Computed values

Co3OsGa in Cm by PBEsol → density of states within about 0.4 eV of the Fermi level 1.230 states/eV per atom, spin polarisation near the Fermi level -4.48 %, largest spin moment on one atom 0.287 μB
Cu₄Co₁₀VTa in No. 65 by BEEF-vdW (remark: doubtful) → density of states within about 0.4 eV of the Fermi level 1.210 states/eV per atom, spin polarisation near the Fermi level -55.35 %, largest spin moment on one atom 1.323 μB
WP2 in Cmc21, Zn substituting for W, 1 in 12 by HSE06 → density of states within about 0.4 eV of the Fermi level 0.147 states/eV per atom
SnCdPb₂Te₄ in No. 99, neutral Sn_Pb (site 2 of 2), 32-atom host supercell by PBEsol → density of states within about 0.4 eV of the Fermi level 0.192 states/eV per atom
GaFrP in No. 71, Si_P, 10% Si-doped by HSE06 → density of states within about 0.4 eV of the Fermi level 0.149 states/eV per atom
Nb₂Ta₅C₇ in No. 166, Cl_C (site 3 of 4), 4.76% Cl-doped by PBEsol → density of states within about 0.4 eV of the Fermi level 0.330 states/eV per atom
La2Pd4InSi3 in P-4m2 by WC → density of states within about 0.4 eV of the Fermi level 0.577 states/eV per atom
V3Mo3Sb2 in R32, W substituting for Mo, 1 in 12 by HSE06 → density of states within about 0.4 eV of the Fermi level 0.497 states/eV per atom
Sn2Mo2S7Te in Cm, Ta substituting for Mo, 1 in 6 by PBEsol → density of states within about 0.4 eV of the Fermi level 0.390 states/eV per atom
Sn₄AgRu in No. 69, Ge_Sn, 1/16 substitution by PBEsol → density of states within about 0.4 eV of the Fermi level 0.376 states/eV per atom
Pt4NiCu11 in Fmmm, neutral Cu vacancy (site 3 of 5), 32-atom cell by r2SCAN+SOC → density of states within about 0.4 eV of the Fermi level 0.640 states/eV per atom
C15 TaV2 in Fd-3m, Sc substituting for Ta, 25% Sc by HSE06 → density of states within about 0.4 eV of the Fermi level 0.994 states/eV per atom
Zn₈Hf₃Sc in No. 156, neutral v_Hf (next to 4 Hf and 12 Zn), 36-atom host supercell by PBEsol → density of states within about 0.4 eV of the Fermi level 0.804 states/eV per atom
L12 Rh₃V, Si_Rh, 1/24 substitution by r2SCAN → density of states within about 0.4 eV of the Fermi level 0.707 states/eV per atom
paramelaconite (Cu₄O₃), P_O (site 1 of 2), 1/12 substitution by LDA → density of states within about 0.4 eV of the Fermi level 0.393 states/eV per atom, net spin moment of the cell 0.000 μB, largest spin moment on one atom 0.000 μB
VHf₃Ta₄C₆ in No. 1 by PBEsol → density of states within about 0.4 eV of the Fermi level 0.361 states/eV per atom, energy of mixing from Ta2V2C3 and Ta2Hf2C3 in the C2/m structure 31.07 meV/atom
ordered PtNiGe₀.₅Si₀.₅ in No. 99, neutral Ni_Pt (next to 1 Ge, 4 Ni, 4 Pt and 4 Si), 24-atom host supercell by r2SCAN → density of states within about 0.4 eV of the Fermi level 0.215 states/eV per atom
In₅AgY₃ in No. 157, neutral Hᵢ, 27-atom host supercell by TM → density of states within about 0.4 eV of the Fermi level 0.439 states/eV per atom
Al₃NiPt₂ in No. 160, neutral v_Pt (next to 5 Al and 3 Ni), 24-atom host supercell by r2SCAN+SOC → density of states within about 0.4 eV of the Fermi level 0.516 states/eV per atom
RhMn₂Se₄ in No. 1, neutral Hᵢ, 35-atom host supercell by LDA → density of states within about 0.4 eV of the Fermi level 0.500 states/eV per atom, spin polarisation near the Fermi level -21.91 %, net spin moment of the cell 2.73 μB, largest spin moment on one atom 3.828 μB
LaRhPdGa2 in I-4m2, Li substituting for Pd, 1 in 5 by PBEsol → density of states within about 0.4 eV of the Fermi level 0.652 states/eV per atom
Ir₃TiLa₂Si₄ in No. 21, Zn_Si (site 2 of 3), 1/12 substitution by r2SCAN+SOC → density of states within about 0.4 eV of the Fermi level 0.608 states/eV per atom
Pd₄Hf₃Mg in No. 123, neutral v_Hf (site 3 of 3), 32-atom host supercell by PBEsol → density of states within about 0.4 eV of the Fermi level 0.721 states/eV per atom
InIr₄La₂As₃ in No. 115, Ge_As (8-fold site), 1/12 substitution by r2SCAN → density of states within about 0.4 eV of the Fermi level 0.478 states/eV per atom
Mo₃Se₃I in No. 148, neutral v_Mo, 28-atom host supercell by LDA → density of states within about 0.4 eV of the Fermi level 0.460 states/eV per atom
Au₄PdY in No. 160 by r2SCAN+SOC → density of states within about 0.4 eV of the Fermi level 0.414 states/eV per atom
Y3InS in Cmcm by MS1 → density of states within about 0.4 eV of the Fermi level 0.721 states/eV per atom
ordered HfSSe₀.₂₅Te₀.₇₅ in No. 1 by r2SCAN-L (remark: doubtful: the average over energy may be far from the value at the Fermi level itself, and can even change the other way) → density of states within about 0.4 eV of the Fermi level 0.164 states/eV per atom
CsCl-type LaIn in Pm-3m, neutral La-on-In antisite, 32-atom cell by vdW-DF-cx → density of states within about 0.4 eV of the Fermi level 0.856 states/eV per atom
monoclinic As2 W1 in C2/m, #12, Br-for-As substitution (6-fold site), sublattice concentration 1/24 by r2SCAN+D3(BJ)-ATM → density of states within about 0.4 eV of the Fermi level 0.421 states/eV per atom
Cu₂Pd₅Hf in No. 12 by r2SCAN+SOC → density of states within about 0.4 eV of the Fermi level 0.256 states/eV per atom
AlZnMg in No. 157 by MN15-L → density of states within about 0.4 eV of the Fermi level 0.331 states/eV per atom